Simulation summary

compound & symmetry & system & theory & remark & result \\
\hline
Ba$_{2}$PtInO$_{6}$ & Fm$\bar{3}$m & neutral vacant O site ($\mathrm{Va_{O}}$), 30-atom supercell, referenced to the pure elements & HSE & doubtful: it includes the strain energy of another functional's geometry & formation enthalpy 0.70 eV \\
RbCl$_{2}$F & P4/mmm & (110) surface, 14.0 Å slab & HSE & - & EA 3.05 eV \\
Ti$_{3}$Ni$_{4}$ & R$\bar{3}$ & Fe-for-Ni substitution ($\mathrm{Fe_{Ni}}$) (8-fold site), site fraction 1/16 & DFT-LDA & - & density of states N(E) averaged over approximately E$_{F}$ ± 0.4 eV 0.917 states/eV per atom \\
SrAu4ZnIn & - & (100) film, about 7 Å thick, with Pt for the outermost Au & r²SCAN & - & work function 3.83 eV \\